First-principles data

Au6Zn5Sn [P2/m]
functional: r²SCAN
ε$_{1}$ at 633 nm: -20
imaginary part of the relative permittivity at 633 nm: 17

V$_{2}$PtN [R$\bar{3}$m]
functional: r²SCAN
ε$_{1}$ at 633 nm: -3.7
imaginary part of the relative permittivity at 633 nm: 30

Sr3Po2Se [P-3m1]
functional: r2SCAN+rVV10 shifted to the HSE06 gap
long-wavelength refractive index: 2.44
optical dielectric constant: 5.96
refractive index at 589 nm: 2.69
long-wavelength birefringence: 0.007
birefringence at 589 nm: 0.008
photon energy at which the direct absorption coefficient reaches 1 μm⁻¹: 2.63 eV

ZnSnAs2 [P-4m2]
functional: r2SCAN+rVV10
V$_{zz}$(Zn): 0.53 ×10²¹ V/m²
EFG asymmetry parameter η at the Zn site: 0.00
Zn quadrupolar coupling constant C$_{Q}$ (absolute value): 1.57 MHz
highest ν$_{NQR}$(Zn): 0.470 MHz
V$_{zz}$(Sn): -0.93 ×10²¹ V/m²
EFG asymmetry parameter η at the Sn site: 0.00

Ag$_{2}$CuCoO$_{4}$ [P2/m]
functional: r²SCAN
θ$_{CW}$: -95 K

SeO2 [P212121]
functional: r2SCAN+rVV10
electron effective mass along a: 1.1 m0
electron effective mass m$_{e}$* along the c direction: 2.3 m0
electron effective mass along [010]: 3.2 m0

Ba2YF7 [P21/c]
functional: r2SCAN + spin-orbit coupling
spin splitting of the valence band: 0.00 meV
valence-band spin-splitting constant: 0.00 eV Å
SOC-induced conduction-band spin splitting: 0.00 meV
SOC-induced spin-splitting parameter α (conduction band): 0.00 eV Å

Y5Cu4Ga [P4/mmm]
functional: r²SCAN
formation energy: -0.3 eV/atom